the reaction star-C4* → CCC* + C* on Mo(321), star-C4: three bare carbon atoms around a fourth
functional: harmonic transition-state theory on optB88-vdW//rev-vdW-DF2
remark: the same calculation in rev-vdW-DF2 missed its lab check on barriers
log10 of the forward rate coefficient in s⁻¹ at 200 °C: 10.6
log10 of the forward rate coefficient in s⁻¹ at 300 °C: 11.1
log10 of the forward rate coefficient in s⁻¹ at 400 °C: 11.4
300 °C reverse rate constant per site at unit coverages, log10(k/s⁻¹): -0.2

conversion of IrF2* + H* into IrF* + HF* on the Si-terminated IrSi(011) slab (bulk cell with b < a < c)
functional: harmonic transition-state theory on RPBE//rev-vdW-DF2
remark: an earlier saddle may be higher
log10 of the forward rate constant in s⁻¹ at 200 °C, per site at unit coverages: 10.8
log10 of the forward rate constant in s⁻¹ at 300 °C, per site at unit coverages: 11.1
log10 of the forward rate constant in s⁻¹ at 400 °C, per site at unit coverages: 11.3
300 °C reverse rate constant per site at unit coverages, log10(k/s⁻¹): 8.1

acac ligand loss from adsorbed Rh(acac)(CO) to give Rh(CO)* and acac* on Rh(211), acac: acetylacetonate
functional: harmonic transition-state theory on RPBE//rev-vdW-DF2
log10 of the forward rate coefficient in s⁻¹ at 200 °C: 7.1
log10 of the forward rate coefficient in s⁻¹ at 300 °C: 7.9
log10 of the forward rate coefficient in s⁻¹ at 400 °C: 8.5
300 °C reverse rate constant per site at unit coverages, log10(k/s⁻¹): 6.9

the reaction CF3C(O)CCOH* → CF3C(O)CCO* + H* on Ir(211)
functional: harmonic transition-state theory on rev-vdW-DF2
remark: this method missed its lab check on barriers
log10 of the forward rate coefficient in s⁻¹ at 200 °C: 6.6
log10 of the forward rate coefficient in s⁻¹ at 300 °C: 7.8
log10 of the forward rate coefficient in s⁻¹ at 400 °C: 8.6
300 °C reverse rate constant per site at unit coverages, log10(k/s⁻¹): 2.8
log10 of the reaction probability per gas-surface collision at 300 °C: 0.0

reaction Ti(N(CH3)2)4* → Ti(N(CH3)2)3* + N(CH3)2* on Si-terminated C54-TiSi2(111)
functional: harmonic transition-state theory on optB88-vdW//rev-vdW-DF2
remark: the same calculation in rev-vdW-DF2 missed its lab check on barriers
log10 of the forward rate coefficient in s⁻¹ at 200 °C: 9.8
log10 of the forward rate coefficient in s⁻¹ at 300 °C: 10.4
log10 of the forward rate coefficient in s⁻¹ at 400 °C: 10.8
300 °C reverse rate constant per site at unit coverages, log10(k/s⁻¹): 7.9
log10 of the reaction probability per gas-surface collision at 300 °C: 0.0

dissociation of adsorbed CH3C(CH)N into CH3C(C)N* and H* on Al-terminated Al3Ta(110)
functional: harmonic transition-state theory on rev-vdW-DF2
remark: this method missed its lab check on barriers; no saddle, as the path falls straight to the products
log10 of the forward rate coefficient in s⁻¹ at 200 °C: -2.3
log10 of the forward rate coefficient in s⁻¹ at 300 °C: 0.2
log10 of the forward rate coefficient in s⁻¹ at 400 °C: 1.9
300 °C reverse rate constant per site at unit coverages, log10(k/s⁻¹): 3.4

surface reaction SiClN(C(CH3)(NCH3))(CH3)(ads) → Me-amd(ads) + SiCl(ads) on NiSi(111) (Ni/Si termination), Me-amd: N,N'-dimethylacetamidinate
functional: harmonic transition-state theory on r2SCAN+rVV10//rev-vdW-DF2
remark: the same calculation in rev-vdW-DF2 missed its lab check on barriers; no saddle, as the path falls straight to the products
log10 of the forward rate coefficient in s⁻¹ at 200 °C: 13.0
log10 of the forward rate coefficient in s⁻¹ at 300 °C: 13.1
log10 of the forward rate coefficient in s⁻¹ at 400 °C: 13.1
300 °C reverse rate constant per site at unit coverages, log10(k/s⁻¹): 3.5

surface reaction CHOH_ads → HCO_ads + H_ads on RhAl(110), Al/Rh termination
functional: harmonic transition-state theory on rev-vdW-DF2
remark: this method missed its lab check on barriers
log10 of the forward rate coefficient in s⁻¹ at 200 °C: 10.8
log10 of the forward rate coefficient in s⁻¹ at 300 °C: 11.2
log10 of the forward rate coefficient in s⁻¹ at 400 °C: 11.5
300 °C reverse rate constant per site at unit coverages, log10(k/s⁻¹): 3.8

elementary step cyclo[CH2CH2CH2CHCH]* ⟶ cyclo[CH2CH2CHCHCH]* + H* on the Ni-terminated (100) facet of δ-Ni2Si in the cell setting b < a < c
functional: harmonic transition-state theory on rev-vdW-DF2
remark: this method missed its lab check on barriers
log10 of the forward rate coefficient in s⁻¹ at 200 °C: 5.2
log10 of the forward rate coefficient in s⁻¹ at 300 °C: 6.6
log10 of the forward rate coefficient in s⁻¹ at 400 °C: 7.6
300 °C reverse rate constant per site at unit coverages, log10(k/s⁻¹): 8.7
log10 of the reaction probability per gas-surface collision at 300 °C: 0.0

reaction N2H4* → 2 NH2* on N-terminated ε-TaN(10-11)
functional: harmonic transition-state theory on r2SCAN+rVV10//rev-vdW-DF2
remark: the same calculation in rev-vdW-DF2 missed its lab check on barriers
log10 of the forward rate coefficient in s⁻¹ at 200 °C: 10.5
log10 of the forward rate coefficient in s⁻¹ at 300 °C: 11.0
log10 of the forward rate coefficient in s⁻¹ at 400 °C: 11.4
300 °C reverse rate constant per site at unit coverages, log10(k/s⁻¹): -24.9
log10 of the reaction probability per gas-surface collision at 300 °C: 0.0

the reaction AlH(CH3)2* + TiF4* → AlH(CH3)2F* + TiF3* on Al-terminated γ-TiAl(110)
functional: harmonic transition-state theory on RPBE//rev-vdW-DF2
log10 of the forward rate constant in s⁻¹ at 200 °C, per site at unit coverages: 6.5
log10 of the forward rate constant in s⁻¹ at 300 °C, per site at unit coverages: 7.7
log10 of the forward rate constant in s⁻¹ at 400 °C, per site at unit coverages: 8.6

the reaction MoF5* + SiI3* → MoF4* + SiFI3* on Si-terminated tetragonal MoSi2(112)
functional: harmonic transition-state theory on rev-vdW-DF2
remark: this method missed its lab check on barriers; only an estimate, as no saddle converged
log10 of the forward rate constant in s⁻¹ at 200 °C, per site at unit coverages: -14.1
log10 of the forward rate constant in s⁻¹ at 300 °C, per site at unit coverages: -9.2
log10 of the forward rate constant in s⁻¹ at 400 °C, per site at unit coverages: -5.8

CH3C(C)CHC(C)CH3* → CH3C(C)CH* + CH3CC* on Ru(0001)
functional: harmonic transition-state theory on rev-vdW-DF2
remark: this method missed its lab check on barriers
log10 of the forward rate coefficient in s⁻¹ at 200 °C: -1.6
log10 of the forward rate coefficient in s⁻¹ at 300 °C: 1.1
log10 of the forward rate coefficient in s⁻¹ at 400 °C: 2.9
300 °C reverse rate constant per site at unit coverages, log10(k/s⁻¹): 3.5

the reaction CH3CHCHC* → CH3CCHC* + H* on Co/Si-terminated CoSi(100)
functional: harmonic transition-state theory on RPBE//rev-vdW-DF2
log10 of the forward rate coefficient in s⁻¹ at 200 °C: 5.7
log10 of the forward rate coefficient in s⁻¹ at 300 °C: 7.0
log10 of the forward rate coefficient in s⁻¹ at 400 °C: 7.9
300 °C reverse rate constant per site at unit coverages, log10(k/s⁻¹): 8.1

surface reaction Al(CH3CH(CH3)O)(ads) → Al(ads) + CH3CH(CH3)O(ads) on Al3Ti(110) with Al termination
functional: harmonic transition-state theory on r2SCAN+rVV10//rev-vdW-DF2
remark: the same calculation in rev-vdW-DF2 missed its lab check on barriers; may include the slab's own magnetism
log10 of the forward rate coefficient in s⁻¹ at 200 °C: 6.5
log10 of the forward rate coefficient in s⁻¹ at 300 °C: 7.4
log10 of the forward rate coefficient in s⁻¹ at 400 °C: 8.1
300 °C reverse rate constant per site at unit coverages, log10(k/s⁻¹): 7.6

the reaction CH3N(C)CH2CHCH2* + O* → CH3N(C)CH2CCH2* + OH* on Ni(111)
functional: harmonic transition-state theory on rev-vdW-DF2
remark: this method missed its lab check on barriers
log10 of the forward rate constant in s⁻¹ at 200 °C, per site at unit coverages: 0.4
log10 of the forward rate constant in s⁻¹ at 300 °C, per site at unit coverages: 2.7
log10 of the forward rate constant in s⁻¹ at 400 °C, per site at unit coverages: 4.3
300 °C reverse rate constant per site at unit coverages, log10(k/s⁻¹): 4.6